Computed values

Zinc in an interstitial position (Zn_i) in CuAu-ordered GaAlAs2 (space group #115) (ordered compound, μ_i set to the pure elements) was studied in rev-vdW-DF2 with HSE06 band edges (remark: a lower state may be missing; not checked against measurements), where its defect formation enthalpy with the Fermi energy at midgap equals 2.28 eV and its thermodynamically stable charge state at E_F = E_VBM + E_g/2 equals 1 e. Within rev-vdW-DF2 with HSE06 band edges, silver in an interstitial position (Ag_i) in GeSi3 (space group #115) (ordered compound, μ_i set to the pure elements) (remark: a lower state may be missing; not checked against measurements) is found to have a defect formation enthalpy with the Fermi energy at midgap of 2.25 eV and a thermodynamically stable charge state at E_F = E_VBM + E_g/2 of 1 e. C on Al's site in zinc-blende AlP (space group F-43m) (with the pure elements as reservoirs) was studied in rev-vdW-DF2 with HSE06 band edges (remark: not checked against measurements), where its defect formation enthalpy with the Fermi energy at midgap equals 4.53 eV and its thermodynamically stable charge state at E_F = E_VBM + E_g/2 equals 1 e. Within rev-vdW-DF2 with HSE06 band edges, arsenic in an interstitial position (As_i) in β-Ga2O3 (space group #12) (chemical potentials referenced to the elemental phases) (remark: a lower state may be missing; an unsure finite-size correction; not checked against measurements) is found to have a defect formation enthalpy with the Fermi energy at midgap of 2.92 eV and a thermodynamically stable charge state at E_F = E_VBM + E_g/2 of 3 e. Vanadium incorporated on the titanium sublattice in anatase TiO2 (space group #141) (chemical potentials referenced to the elemental phases) was studied in HSE (remark: a hybrid suits this metal reservoir poorly; not checked against measurements), where its defect formation enthalpy with the Fermi energy at midgap equals 1.84 eV, its thermodynamically stable charge state at E_F = E_VBM + E_g/2 equals 1 e, its formation energy (charge +1, Fermi level at VBM) equals 0.00 eV, its formation energy (charge 0, Fermi level at VBM) equals 2.09 eV and its formation energy (charge -1, Fermi level at VBM) equals 4.97 eV. Cd on W's site in 2H-WSe2 (space group P63/mmc) (with the pure elements as reservoirs) was studied in rev-vdW-DF2 with HSE06 band edges (remark: not checked against measurements), where its defect formation enthalpy with the Fermi energy at midgap equals 4.21 eV and its thermodynamically stable charge state at E_F = E_VBM + E_g/2 equals -1 e. Within HSE, gadolinium incorporated on the carbon sublattice (Gd_C) in 4H-SiC (at the 2a Wyckoff position, CN = 4 (Si), d_avg = 1.89 Å, Δμ_i = 0 for all exchanged species, referenced to the pure elements) (remark: the guest's 4f shell is frozen; not checked against measurements) is found to have a defect formation enthalpy with the Fermi energy at midgap of 9.66 eV, a thermodynamically stable charge state at E_F = E_VBM + E_g/2 of 2 e, a formation energy (charge +4, Fermi level at VBM) of 4.76 eV, a formation energy (charge +3, Fermi level at VBM) of 5.29 eV, a formation energy (charge +2, Fermi level at VBM) of 6.52 eV and a formation energy (charge +1, Fermi level at VBM) of 8.43 eV. Interstitial Ru in monoclinic As2Se3 (space group P21/c) (with the pure elements as reservoirs) was studied in r2SCAN+rVV10 with HSE06 band edges (remark: a lower state may be missing; not checked against measurements), where its defect formation enthalpy with the Fermi energy at midgap equals 1.14 eV and its thermodynamically stable charge state at E_F = E_VBM + E_g/2 equals 0.00 e. Lanthanum incorporated on the hafnium sublattice (La_Hf) in HfZrO4 (space group #2) (ordered compound, μ_i set to the pure elements) was studied in r2SCAN with HSE06 band edges (remark: not checked against measurements), where its defect formation enthalpy with the Fermi energy at midgap equals 2.40 eV and its thermodynamically stable charge state at E_F = E_VBM + E_g/2 equals -1 e. Zirconium incorporated on the scandium sublattice (Zr_Sc) in C-type Sc2O3 (at the 8a Wyckoff position, CN = 6 (O), d_avg = 2.12 Å, Δμ_i = 0 for all exchanged species, referenced to the pure elements) was studied in HSE (remark: a hybrid suits this metal reservoir poorly; not checked against measurements), where its defect formation enthalpy with the Fermi energy at midgap equals -0.25 eV, its thermodynamically stable charge state at E_F = E_VBM + E_g/2 equals 1 e, its formation energy (charge +1, Fermi level at VBM) equals -3.11 eV, its formation energy (charge 0, Fermi level at VBM) equals 1.98 eV and its formation energy (charge -1, Fermi level at VBM) equals 7.24 eV. Within r2SCAN+rVV10 with HSE06 band edges, Pb on W's site in 2H-WS2 (space group P63/mmc) (with the pure elements as reservoirs) (remark: not checked against measurements) is found to have a defect formation enthalpy with the Fermi energy at midgap of 6.53 eV and a thermodynamically stable charge state at E_F = E_VBM + E_g/2 of -1 e. Hydrogen incorporated on the oxygen sublattice (H_O) in α-TeO2 (space group #92) (chemical potentials referenced to the elemental phases) was studied in r2SCAN with HSE06 band edges (remark: not checked against measurements), where its defect formation enthalpy with the Fermi energy at midgap equals 2.51 eV and its thermodynamically stable charge state at E_F = E_VBM + E_g/2 equals 1 e. Within rev-vdW-DF2 with HSE06 band edges, Be on Sn's site in α-SnO (space group P4/nmm) (with the pure elements as reservoirs) (remark: an unsure finite-size correction; not checked against measurements) is found to have a defect formation enthalpy with the Fermi energy at midgap of -1.18 eV and a thermodynamically stable charge state at E_F = E_VBM + E_g/2 of 0.00 e. Sb on Sr's site in Aurivillius-phase SrBi2Ta2O9 (space group Cmc21) (with the pure elements as reservoirs) was studied in HSE (remark: not checked against measurements), where its defect formation enthalpy with the Fermi energy at midgap equals 4.67 eV, its thermodynamically stable charge state at E_F = E_VBM + E_g/2 equals 1 e, its formation energy (charge +3, Fermi level at VBM) equals 0.07 eV and its formation energy (charge +1, Fermi level at VBM) equals 2.78 eV. Hydrogen incorporated on the oxygen sublattice (H_O) in c-In2O3 (chemical potentials referenced to the elemental phases) was studied in HSE (remark: not checked against measurements), where its defect formation enthalpy with the Fermi energy at midgap equals 1.98 eV, its thermodynamically stable charge state at E_F = E_VBM + E_g/2 equals 1 e and its formation energy (charge +1, Fermi level at VBM) equals 0.67 eV. Arsenic incorporated on the molybdenum sublattice (As_Mo) in 2H-MoS2 (chemical potentials referenced to the elemental phases) was studied in HSE (remark: a hybrid suits this metal reservoir poorly; not checked against measurements), where its defect formation enthalpy with the Fermi energy at midgap equals 5.43 eV, its thermodynamically stable charge state at E_F = E_VBM + E_g/2 equals -1 e, its formation energy (charge 0, Fermi level at VBM) equals 5.85 eV, its formation energy (charge -1, Fermi level at VBM) equals 6.16 eV and its formation energy (charge -2, Fermi level at VBM) equals 7.58 eV. Within r2SCAN with HSE06 band edges, platinum in an interstitial position (Pt_i) in α-Si3N4 (chemical potentials referenced to the elemental phases) (remark: a lower state may be missing; not checked against measurements) is found to have a defect formation enthalpy with the Fermi energy at midgap of 4.36 eV and a thermodynamically stable charge state at E_F = E_VBM + E_g/2 of 0.00 e. Within r2SCAN with HSE06 band edges, carbon incorporated on the oxygen sublattice (C_O) in ZrO2 (space group #29) (at the 4a Wyckoff position, nearest neighbours 3 Zr + 1 O, d_avg = 2.23 Å, Δμ_i = 0 for all exchanged species, referenced to the pure elements) (remark: not checked against measurements) is found to have a defect formation enthalpy with the Fermi energy at midgap of 8.41 eV and a thermodynamically stable charge state at E_F = E_VBM + E_g/2 of 3 e. Within r2SCAN+rVV10 with HSE06 band edges, aluminum in an interstitial position (Al_i) in In4AsP3 (space group #215) (ordered compound, μ_i set to the pure elements) (remark: a lower state may be missing; an unsure finite-size correction; not checked against measurements) is found to have a defect formation enthalpy with the Fermi energy at midgap of 1.59 eV and a thermodynamically stable charge state at E_F = E_VBM + E_g/2 of 3 e. Within HSE, niobium incorporated on the tantalum sublattice (Nb_Ta) in B-Ta2O5 (space group #15) (chemical potentials referenced to the elemental phases) (remark: a hybrid suits this metal reservoir poorly; not checked against measurements) is found to have a defect formation enthalpy with the Fermi energy at midgap of 0.71 eV, a thermodynamically stable charge state at E_F = E_VBM + E_g/2 of 0.00 e, a formation energy (charge 0, Fermi level at VBM) of 0.71 eV, a formation energy (charge -1, Fermi level at VBM) of 5.05 eV and a formation energy (charge -2, Fermi level at VBM) of 9.77 eV. Ruthenium incorporated on the indium sublattice (Ru_In) in InSb (chemical potentials referenced to the elemental phases) was studied in r2SCAN+rVV10 with HSE06 band edges (remark: an unsure finite-size correction; not checked against measurements), where its defect formation enthalpy with the Fermi energy at midgap equals 2.14 eV and its thermodynamically stable charge state at E_F = E_VBM + E_g/2 equals 1 e. Within r2SCAN+rVV10 with HSE06 band edges, ruthenium incorporated on the zinc sublattice (Ru_Zn) in ZnTe (chemical potentials referenced to the elemental phases) (remark: not checked against measurements) is found to have a defect formation enthalpy with the Fermi energy at midgap of 2.91 eV and a thermodynamically stable charge state at E_F = E_VBM + E_g/2 of -1 e. Boron incorporated on the phosphorus sublattice (B_P) in GaP (chemical potentials referenced to the elemental phases) was studied in HSE (remark: not checked against measurements), where its defect formation enthalpy with the Fermi energy at midgap equals 2.54 eV, its thermodynamically stable charge state at E_F = E_VBM + E_g/2 equals -2 e, its formation energy (charge 0, Fermi level at VBM) equals 3.90 eV, its formation energy (charge -1, Fermi level at VBM) equals 4.15 eV and its formation energy (charge -2, Fermi level at VBM) equals 4.80 eV. Within rev-vdW-DF2 with HSE06 band edges, arsenic incorporated on the scandium sublattice (As_Sc) in ScAl7N8 (space group #8) (ordered compound, μ_i set to the pure elements) (remark: not checked against measurements) is found to have a defect formation enthalpy with the Fermi energy at midgap of 4.68 eV and a thermodynamically stable charge state at E_F = E_VBM + E_g/2 of 2 e. Y on Pb's site in Pb2ZrTiO6 (space group R3m) (on the 3a site with 9 O neighbours at a mean 2.77 Å, with the pure elements as reservoirs) was studied in r2SCAN with HSE06 band edges (remark: not checked against measurements), where its defect formation enthalpy with the Fermi energy at midgap equals -5.58 eV and its thermodynamically stable charge state at E_F = E_VBM + E_g/2 equals 1 e. Within r2SCAN with HSE06 band edges, Ga on Si's site in HfSiO4 (space group I41/amd) (with the pure elements as reservoirs) (remark: not checked against measurements) is found to have a defect formation enthalpy with the Fermi energy at midgap of 3.66 eV and a thermodynamically stable charge state at E_F = E_VBM + E_g/2 of -1 e. Phosphorus incorporated on the germanium sublattice (P_Ge) in argutite (GeO2) (chemical potentials referenced to the elemental phases) was studied in rev-vdW-DF2 with HSE06 band edges (remark: not checked against measurements), where its defect formation enthalpy with the Fermi energy at midgap equals -0.90 eV and its thermodynamically stable charge state at E_F = E_VBM + E_g/2 equals 1 e. Zirconium incorporated on the barium sublattice (Zr_Ba) in tetragonal BaTiO3 (chemical potentials referenced to the elemental phases) was studied in r2SCAN with HSE06 band edges (remark: the perfect host is probably unstable at 0 K; not checked against measurements), where its defect formation enthalpy with the Fermi energy at midgap equals -1.68 eV and its thermodynamically stable charge state at E_F = E_VBM + E_g/2 equals 2 e. Manganese incorporated on the gallium sublattice (Mn_Ga) in GaN (chemical potentials referenced to the elemental phases) was studied in r2SCAN with HSE06 band edges (remark: not checked against measurements), where its defect formation enthalpy with the Fermi energy at midgap equals 1.32 eV and its thermodynamically stable charge state at E_F = E_VBM + E_g/2 equals 0.00 e. Within r2SCAN with HSE06 band edges, hydrogen in an interstitial position (H_i) in ZnInGaO4 (space group #160) (chemical potentials referenced to the elemental phases) (remark: a lower state may be missing; not checked against measurements) is found to have a defect formation enthalpy with the Fermi energy at midgap of -0.82 eV and a thermodynamically stable charge state at E_F = E_VBM + E_g/2 of 1 e. Nickel in an interstitial position (Ni_i) in GaSb (chemical potentials referenced to the elemental phases) was studied in HSE (remark: an unsure finite-size correction; a lower state may be missing; a hybrid suits this metal reservoir poorly; not checked against measurements), where its defect formation enthalpy with the Fermi energy at midgap equals 1.19 eV, its thermodynamically stable charge state at E_F = E_VBM + E_g/2 equals 0.00 e, its formation energy (charge +1, Fermi level at VBM) equals 0.90 eV and its formation energy (charge 0, Fermi level at VBM) equals 1.19 eV. Zinc incorporated on the aluminum sublattice (Zn_Al) in InAl7N8 (space group #8) (ordered alloy, 4b site with 4 N nearest neighbors at an average distance of 1.90 Å, chemical potentials set to those of the pure elements) was studied in HSE (remark: not checked against measurements), where its defect formation enthalpy with the Fermi energy at midgap equals 3.39 eV, its thermodynamically stable charge state at E_F = E_VBM + E_g/2 equals -1 e, its formation energy (charge 0, Fermi level at VBM) equals 4.78 eV and its formation energy (charge -1, Fermi level at VBM) equals 5.67 eV.